Computed values

r²SCAN+rVV10 predicts that Ti[N(CH3)2]4 adsorbed on the clean (110) surface of Ta (molecularly adsorbed at 0.81 per nm²) has a shortest C-Ta bond length between adsorbate and surface of 2.79 angstrom, a shortest H-Ta bond length between adsorbate and surface of 2.30 angstrom, a shortest N-Ta bond length between adsorbate and surface of 2.22 angstrom, a largest-magnitude change in Ti-N bond length on adsorption (signed) of 0.183 angstrom, a largest-magnitude change in C-N bond length on adsorption (signed) of 0.035 angstrom and a largest-magnitude change in C-H bond length on adsorption (signed) of 0.020 angstrom.
rev-vdW-DF2 predicts that MgCp2 adsorbed on bare θ-TaN(0001), ending in Ta (molecularly adsorbed at 1.12 per nm²) (remark: partly dissociated, with a bond stretched by over 18%; the surface is metastable, as it has a lower form; at best metastable, as a reacted form is lower in r2SCAN+rVV10) has a shortest C-Ta bond length between adsorbate and surface of 2.09 angstrom.